{"compound": "indium monophosphide", "system": "defect pair of Sn at the In position and C at the P position (Sn_In–C_P), charge 0, atom: Sn with 1 C at 2.18 Å and 3 P at 2.57 Å, part of the defect", "method": "PBEsol ΔSCF on r2SCAN geometries", "remark": "such values missed their lab check, which had only other elements; one k-point can split like atoms by about 0.3 eV", "core-level Sn 3d binding-energy shift (relative to Sn on In's site at charge +1) [eV]": -0.41}